DFT results

(110)-oriented AuSn4 surface [I41/a], 8.8-Å-thick slab / optB86b-vdW / electron work function: 4.2 eV
(110)-oriented Cs3CoH6 surface [Fm-3m], 12.4-Å-thick slab / DFT (PBEsol) / VBM depth below vacuum: 2.3 eV
H2CuSeO5 [P-1] / PBEsol+D3(BJ) (remark: doubtful: the run may have ended in a false, metastable or unconverged electronic or spin state) / largest local magnetic moment (spin contribution): 0.002 μB
(110)-oriented SnSe surface [I4/mmm], 6.0-Å-thick slab / DFT (PBEsol) / mean density of states in a window of roughly ±0.2 eV centred on E_F: 0.117 states/eV per atom
BaIrGa2 [P63/mmc] / SevenNet-l3i5 (machine-learned potential) / lowest zone-centre optic mode frequency (negative when imaginary): 33.94 cm⁻¹
SnGe6STe6 [Cm], neutral Te vacancy (site 5 of 6), 42-atom cell, from the pure elements / hybrid DFT (HSE06) (remark: doubtful: it includes the strain energy of another functional's geometry) / defect formation enthalpy ΔH_f: 1.7 eV
Mg3WPt12 [P4/mmm], neutral vacant Pt site (site 5 of 5), 32-atom cell, μ_i = μ_i(pure element) / SevenNet-0 (machine-learned potential) / defect formation enthalpy ΔH_f: 1.4 eV
Hf2NbC3 [P-3m1], neutral vacant Hf site, 24-site supercell / TASK / mean density of states in a window of roughly ±0.4 eV centred on E_F: 0.251 states/eV per atom
HfCoAl2 [Cmcm], (001) surface, 6.6 Å film / hybrid DFT (HSE06) (remark: doubtful: it includes the strain energy of another functional's geometry) / E_surf: 2.3 J m⁻²
MgCdSeTe [I212121] / hybrid DFT (HSE06) / theoretical largest eigenvalue gap in the neighborhood of the Fermi level: 2.155 eV / theoretical occupied-unoccupied gap: 2.155 eV
ScTiIr, slab cut parallel to the (001) plane, roughly 8 angstroms thick, using the ordered phase's crystallographic axes, outermost scandium atoms replaced by zirconium / DFT (PBEsol) / electron work function: 3.5 eV
(11-20)-oriented BaZn2Al surface [R3m], 4.3-Å-thick slab / vdW-DF-cx / electron work function: 2.6 eV